Computed values

transition-state theory on rev-vdW-DF2//r²SCAN+rVV10 gives the reaction O-H* + Ru(EtCp)2 → O-Ru(EtCp)* + EtCpH (Ru(EtCp)2 = bis(ethylcyclopentadienyl)ruthenium) at a full inhibitor layer of ethanol (bound by EtOH + OH* → C2H5O* + H2O; 5.9 per nm²), less one molecule per cell, on amorphous HfO2 with 6.7 OH per nm² (1.19 nm² cell, gas at 10 Pa) (remark: not checked against measurements; one patch of a glass that a learned potential made; with estimated vibrations) an Arrhenius activation energy for desorption of the gaseous product at 250 °C of 0.60 eV and a log10(k_des/s⁻¹) of the gaseous product at 250 °C of 13.0.